First-principles data

formula & system & method & remark & O K-edge absorption onset at a cross section of 0.25 Mb [eV] & spectral centroid Ec of the oxygen K-edge absorption in the range 528 to 548 eV [eV] & 1st peak energy in O K-XANES (of 3 peaks) [eV] & O K-edge absorption peak energy (2nd of 3 peaks) [eV] & photon energy at the 3rd of 3 O K-edge absorption maxima [eV] \\
\hline
amorphous InGaZnO4 of low density (5.24 g/cm³) & O atom (neighbours Zn at 1.88 Å (which has 3 O), Zn at 1.89 Å (4 O), Zn at 2.08 Å (4 O), In at 2.17 Å (5 O)), defect-free, quenched sample 1, 1 eV broadening, energy scale calibrated to ZnO's measured peak & r²SCAN with half a core hole & such values missed their lab check; a learned potential made the glass & 532.46 & 538.90 & 534.3 & 537.5 & 544.7 \\